Calculated properties

beta-Ta2N (-2.4% uniaxial strain along [1-100]) was studied in r2SCAN+SOC (remark: doubtful), where its strain energy per atom equals 8.629 meV atom⁻¹.